First-principles data

The (001) face of LiAgF4 (space group #14) (film 12.1 angstroms in thickness) was studied in DFT-r2SCAN, where its EA equals 7.99 eV.
Within DFT-PBE, the (001) face of Cd2P3Cl (space group #15) (film 3.8 angstroms in thickness) is found to have an EA of 3.41 eV.
Within DFT-PBE, the (11-20) face of LaYO3 (space group #156) (film 3.8 angstroms in thickness) is found to have an EA of 1.58 eV.
A nanosheet of W2MoS5Se (space group #8) (1 monolayer) was studied in r2SCAN+D3(BJ) (remark: doubtful), where its EA equals 4.19 eV.
Within rSCAN, a nanosheet of CdCl2 (space group #166) (3 ML) is found to have an EA of 4.18 eV.
Within DFT-PBE, the (010) face of RuAs4 (space group #14) (film 10.2 angstroms in thickness) is found to have an EA of 4.69 eV.
A nanosheet of Sb2Te3 (space group #166) (3 ML) was studied in r2SCAN+rVV10, where its EA equals 4.34 eV.
Within DFT-PBE, the (10-10) face of MgZnSe2 (space group #186) (film 10.8 angstroms in thickness) is found to have an EA of 4.34 eV.
The (11-20) face of MgSnN2 (space group #160) (film 3.4 angstroms in thickness) was studied in DFT-PBEsol, where its EA equals 4.21 eV.
Within DFT-r2SCAN, the (010) face of HfZrO4 (space group #59) (film 7.2 angstroms in thickness) is found to have an EA of 2.19 eV.
Within DFT-r2SCAN, a nanosheet of WSSe (remark: doubtful) is found to have an EA of 3.46 eV.
The (10-10) face of AlN (film 10.8 angstroms in thickness) was studied in DFT (LDA), where its EA equals 3.14 eV. Experiment gives AlN (wurtzite, P63mc) an electron affinity of 1.9 eV (298 K).